crystal, space group, case, theory, result
monoclinic In2Si2O7, C2/m, P = 12 GPa, DFT-PBEsol, total (electronic + ionic) dielectric constant 11.1
TiGeO4, P-421m, on the lattice of HfGeO4, PBE+U, calculated direct band gap 1.679 eV